Computed values

With DFT (r2SCAN), we obtain for 4H-SiC (space group P6₃mc) in which B replaces 2.08% of the C atoms (1.0×10²¹ cm⁻³) (periodic array of neutral dopants, site beside 4 Si (quasi-cubic), at the undoped r2SCAN lattice, site symmetry 3m) (remark: the same calculation in HSE06 missed its lab check; another form is close in energy, and other methods may prefer it) a change in conductivity effective mass on including SOC (pristine host, rigid-band model, same hole density) of 0.0 %.
With DFT (r2SCAN), we obtain for the complex formed by an oxygen-site vacancy and a carbon atom occupying an oxygen lattice site in HfZrO4 in Pc, no. 7 (an ordered alloy, in its lowest form at each charge) (remark: not checked against measurements) a charge-state -2 relaxation volume, Fermi level pinned to the valence band edge of 6.0 Å³, a relaxation volume (charge state -2, electron reservoir at the CBM) of 1.8 Å³, a sensitivity of the defect formation energy to biaxial tensile strain in the (001) plane, charge state -2, electron chemical potential at the VBM of -134 meV/% and a formation energy change per unit tensile strain under [100] uniaxial stress, q = -2, EF at the valence band maximum of 12 meV/%.
With unimolecular rate theory on r2SCAN-D4//PBE0-D3(BJ), we obtain for gaseous HN(CH3)2 (10 Pa in 100 Pa of N2) (remark: the same calculation in ωB97M-V missed its lab check on main-group rates) a log k upper limit (base 10, k in s⁻¹) for total one-step unimolecular decomposition at 100 °C of -23.8, a log k upper limit (base 10, k in s⁻¹) for total one-step unimolecular decomposition at 200 °C of -15.1, a log k upper limit (base 10, k in s⁻¹) for total one-step unimolecular decomposition at 300 °C of -9.6, a log k upper limit (base 10, k in s⁻¹) for total one-step unimolecular decomposition at 400 °C of -5.8 and a conservative (lower-bound) decomposition temperature, total one-step unimolecular rate of 0.01 s⁻¹ of 550 °C.
With DFT (PBEsol), we obtain for a single Rh adatom at a B-type step on Rh(111) an energy change on moving from the terrace to the foot of the step of -1.088 eV.
With r2SCAN+rVV10, we obtain for monoclinic (P21/c) ZrO2 with Si on 6.25% of the cation sites (clamped to the polar phase's (111) plane at -2% biaxial strain, in its own lowest orientation, one quasi-random Zr30Si2O64 cell) (remark: the monoclinic phase is strongly distorted) an effective coordination number (ECN) of Si of 4.0, a mean interatomic distance from Si to its bonded neighbors of 1.667 Å, an effective coordination number (ECN) of Zr of 6.2, a mean interatomic distance from Zr to its bonded neighbors of 2.120 Å, an effective coordination number (ECN) of O of 2.9 and a mean interatomic distance from O to its bonded neighbors of 2.068 Å.
With r2SCAN with HSE06 band edges, we obtain for a palladium atom occupying a silicon lattice site in β-Si3N4 (in the growth that favours it most, with chemical potentials relative to the elements of -0.28 eV for Pd and -1.6 eV for Si) (remark: an unsure finite-size correction; not checked against measurements) a defect formation energy of the -3 charge state for EF at the valence band edge of 16.51 eV and a defect formation energy of the -4 charge state for EF at the valence band edge of 21.08 eV.
With rev-vdW-DF2, we obtain for NEt3 adsorbed on bare TiN(100) (coverage 0.86 per nm², intact) a shortest N(adsorbate)-Ti(surface) bond length of 2.64 Å.
With HISS + one-dimensional multiphonon theory with HSE06 coupling, we obtain for interstitial tantalum in m-HfO2 (net spin 1 μB at charge -2 and 0 μB at charge -3) (remark: one charge is never the lowest (negative U); the carrier changes its orbital on the way; such values missed their lab check badly, and real capture can be far faster) a direct NMP electron capture cross section, 300 K, charge state -2 of 2.6e-22 cm².